First-principles data

GGA-PBEsol predicts that Fe5Co3PdNi (space group No. 99) (remark: doubtful) has a near-Fermi-level density of states (DOS, window half-width ≈ 0.2 eV) of 0.836 states/eV per atom and an electron spin polarization in an energy window around EF of -62.91 %.
r²SCAN gives La4As2SbBi (space group No. 10) a unit-cell parameter a of 7.821 angstrom, a b lattice parameter of 4.516 angstrom and a cell parameter along the c axis of 7.878 angstrom.
GGA-PBEsol gives neutral interstitial H (H_i) in CsTe2O6 (space group No. 227) (supercell size: 36 atoms, reference: pure elements) a formation energy of -0.1 eV.
PET-OMat-S (machine-learned potential) predicts that the (100) surface of Ti5Sb (space group Cmmm) (12.0 Å film) has a surface energy per unit area of 1.4 J m⁻².
HSE gives a (001) thin film of Cu2Al (around 11 angstroms thick, outermost aluminum swapped out for tin) a calculated VBM–CBM gap of 0.0 eV.
HSE predicts that the (110) surface of Ta5Mo4Co (space group P4/mmm) (6.8 Å film) has a magnetic moment per atom of 0.2 μB/atom.
r²SCAN gives a neutral Cu antisite on the Pt site (Cu_Pt) (site 2 of 4) in Pt7Cu4 (space group No. 2) (cell size N_atoms = 33) a mean radial displacement of the defect's first coordination shell (positive outward) of -0.030 angstrom and a maximum host-atom displacement of 0.068 angstrom.
GGA-PBEsol predicts that a neutral Si vacancy in Zr4GaSi (space group I422) (24-atom cell, from the pure elements) has a formation energy of 3.8 eV.